DFT results

Sc2Rh4TlAl (space group P4/mmm, no. 123) was studied in DFT (PBEsol), where its mean atomic volume equals 15.5 Å^3/atom.
Within DFT (PBEsol), LaAu3Ge (space group Cm, no. 8) is found to have a mean atomic volume of 20.9 Å^3/atom.
CaLaSi2 (space group Cmcm, no. 63) was studied in DFT (PBEsol), where its mean atomic volume equals 24.0 Å^3/atom.
KYSiSe2S2 (space group P21) was studied in HSE06 hybrid DFT, where its mean atomic volume equals 26.8 Å^3/atom.
Y2Pd2In (space group P4/mbm) was studied in DFT (PBEsol), where its mean atomic volume equals 21.3 Å^3/atom.
Within PET-OMat-S+D3(BJ) (machine-learned potential), Hf2ZrS3Se3 (space group R3) is found to have a mean atomic volume of 23.0 Å^3/atom.
AgTlS2 (space group C2/m, no. 12) was studied in r2SCAN meta-GGA, where its mean atomic volume equals 20.7 Å^3/atom.
Within TPSS, LaHO2 (space group P2_1/m, no. 11) is found to have a mean atomic volume of 13.5 Å^3/atom.
Within DFT (PBEsol), LiCu4Zn4 (space group I4/mmm) is found to have a mean atomic volume of 12.3 Å^3/atom.
Within DFT (PBEsol), SrCa3Pd4 (space group P4/mmm, no. 123) is found to have a mean atomic volume of 21.8 Å^3/atom.
Within PET-OMat-S (machine-learned potential), MnCo10Ni (space group Pmm2, no. 25) is found to have a mean atomic volume of 10.8 Å^3/atom.
Within PET-OMat-S (machine-learned potential), SnGeC2 (space group Amm2, no. 38) is found to have a mean atomic volume of 20.0 Å^3/atom.